{"formula": "LaYPd₂", "sg": "P4/mmm, No. 123", "case": "neutral point defect Hᵢ, calculated in a cell of 32 atoms", "xc": "HSE12s", "density of states within about 0.4 eV of the Fermi level [states/eV per atom]": 0.639}
{"formula": "TiMo3Se5Te3", "sg": "P1", "case": "neutral Mo vacancy (site 1 of 3), 24-atom cell", "xc": "HSE06 hybrid DFT", "density of states within about 0.4 eV of the Fermi level [states/eV per atom]": 0.465}
{"formula": "CoPd", "sg": "P3m1, No. 156", "case": "point defect Ir(Co) (site 3 of 3), 8.33% Ir substitution", "xc": "r2SCAN meta-GGA", "density of states within about 0.4 eV of the Fermi level [states/eV per atom]": 0.812, "spin polarisation near the Fermi level [%]": -61.89, "net spin moment of the cell [μB]": 26.88, "largest spin moment on one atom [μB]": 2.192}
{"formula": "Mg₆Ag₂Ga", "sg": "P3̄m1, No. 164", "xc": "DFT-LDA", "remark": "doubtful", "density of states within about 0.4 eV of the Fermi level [states/eV per atom]": 0.270}
{"formula": "Au₄SnGeSb₂", "sg": "Imma, No. 74", "xc": "HSE06 hybrid DFT", "density of states within about 0.4 eV of the Fermi level [states/eV per atom]": 0.381}
{"formula": "Ni12AlAs3", "sg": "P4/mmm", "case": "Co substituting for Ni (site 3 of 5), 8.33% Co", "xc": "HSE06 hybrid DFT", "density of states within about 0.4 eV of the Fermi level [states/eV per atom]": 0.193, "spin polarisation near the Fermi level [%]": 43.12, "net spin moment of the cell [μB]": 8.806, "largest spin moment on one atom [μB]": 1.852}
{"formula": "Hf₂Ti₅N₇", "sg": "R3̄m, No. 166", "case": "point defect Pb(Ti) (site 3 of 3), 6.67% Pb substitution", "xc": "r2SCAN meta-GGA", "density of states within about 0.4 eV of the Fermi level [states/eV per atom]": 0.375}
{"formula": "NbO", "sg": "Pm-3m", "xc": "WC", "density of states within about 0.4 eV of the Fermi level [states/eV per atom]": 0.404}
{"formula": "TiAu₂", "sg": "I4/mmm, No. 139", "xc": "DFT-LDA", "density of states within about 0.4 eV of the Fermi level [states/eV per atom]": 0.796, "largest spin moment on one atom [μB]": 0.000}
{"formula": "WAl₄", "sg": "P1, No. 1", "xc": "HSE06 hybrid DFT", "density of states within about 0.4 eV of the Fermi level [states/eV per atom]": 0.251}
{"formula": "CrRu₂Zn", "sg": "P4/mmm, No. 123", "case": "point defect Mg(Zn), 25% Mg substitution", "xc": "HSE06 hybrid DFT", "density of states within about 0.4 eV of the Fermi level [states/eV per atom]": 0.412}
{"formula": "TaVFe₂P₂", "sg": "Pmn2₁, No. 31", "xc": "optB86b-vdW", "density of states within about 0.4 eV of the Fermi level [states/eV per atom]": 0.640}
{"formula": "TaMoS₃Se", "sg": "Cm, No. 8", "xc": "r2SCAN meta-GGA", "density of states within about 0.4 eV of the Fermi level [states/eV per atom]": 0.475}
{"formula": "Pt₆PbAl", "sg": "P4/mmm, No. 123", "xc": "revTPSS", "density of states within about 0.4 eV of the Fermi level [states/eV per atom]": 0.470}
{"formula": "HfZr₂Ti₅N₈", "sg": "R3m, No. 160", "case": "point defect C(N) (site 3 of 8), 12.5% C substitution", "xc": "r2SCAN+D3(BJ)-ATM", "density of states within about 0.4 eV of the Fermi level [states/eV per atom]": 0.366}
{"formula": "Ti3Ta3Si4", "sg": "C2", "case": "neutral Ti vacancy (site 1 of 2), 30-atom cell", "xc": "r2SCAN meta-GGA", "density of states within about 0.4 eV of the Fermi level [states/eV per atom]": 0.443}
{"formula": "DyPtGa", "sg": "Pnma, No. 62", "xc": "DFT (PBEsol)", "density of states within about 0.4 eV of the Fermi level [states/eV per atom]": 1.881, "spin polarisation near the Fermi level [%]": -73.42, "largest spin moment on one atom [μB]": 4.696}
{"formula": "TiCoAl₅", "sg": "P4/mmm, No. 123", "case": "neutral point defect Co(Al) (11-fold site), calculated in a cell of 28 atoms", "xc": "DFT (PBEsol)", "density of states within about 0.4 eV of the Fermi level [states/eV per atom]": 0.475}
{"formula": "Zr₅Ge₃O", "sg": "P3̄1m, No. 162", "case": "point defect Pb(Zr) (8-fold site), substituted fraction x = 1/30", "xc": "r2SCAN meta-GGA", "density of states within about 0.4 eV of the Fermi level [states/eV per atom]": 0.453}
{"formula": "RuCu₃Al₈", "sg": "Pm3̄m, No. 221", "case": "point defect Cd(Al), substituted fraction x = 1/32", "xc": "r2SCAN meta-GGA", "density of states within about 0.4 eV of the Fermi level [states/eV per atom]": 0.365}
{"formula": "ScHfZn₂", "sg": "P4/mmm, No. 123", "case": "neutral point defect Zn(Hf), calculated in a cell of 32 atoms", "xc": "optPBE-vdW", "density of states within about 0.4 eV of the Fermi level [states/eV per atom]": 0.763}
{"formula": "Si₄CGe₃", "sg": "Pmm2, No. 25", "case": "point defect P(Si) (site 8 of 8), 12.5% P substitution", "xc": "HSE12", "density of states within about 0.4 eV of the Fermi level [states/eV per atom]": 0.063}
{"formula": "Ni₅Ga₂Sb", "sg": "I4/mmm, No. 139", "case": "neutral point defect Ga(Sb), calculated in a cell of 32 atoms", "xc": "r2SCAN meta-GGA", "density of states within about 0.4 eV of the Fermi level [states/eV per atom]": 0.538}
{"formula": "Sc₂CoRuC₄", "sg": "P4̄m2, No. 115", "xc": "TASK", "density of states within about 0.4 eV of the Fermi level [states/eV per atom]": 0.470}